First-principles data

crystal & case & functional & remark & log10 of the reaction rate per free site in s⁻¹ from the gas phase at 1 Torr and 25 °C & log10 of the reaction rate per free site in s⁻¹ from the gas phase at 1 Torr and 250 °C & log10 of the reaction rate per free site in s⁻¹ from the gas phase at 1 Torr and 600 °C \\
\hline
Si(110), with one F on each top Si atom & etch step (*Si)(*SiF)2SiF + F2(g) → (*Si)(*SiF)SiF2 + *SiF2 (F2 breaking the Si-Si chain bond), 1.25 nm² cell & transition-state theory on RPBE//r²SCAN+rVV10 & r2SCAN+rVV10 missed its lab check on barriers; a lower path may exist; for an etchant aimed at that atom, though a free one may go elsewhere & -2.3 & 0.2 & 1.7 \\